At the r²SCAN+rVV10 level, (cyclopentadienyl)tris(dimethylamido)hafnium adsorbed on a full inhibitor layer of hexafluoroacetylacetone (enol) (bound by Hhfac → C5HO2F6* + ½ H2; 2.0 per nm²), less one molecule per cell, on bare W(110) (1.48 nm² cell) shows a shortest carbon–tungsten distance, from the molecule to the surface of 2.13 Å, a vertical position of the precursor's Hf atom relative to the topmost non-hydrogen atom of the unperturbed layer, positive above of 0.0 Å and a total Bader charge of the adsorbed molecule of -0.84 e.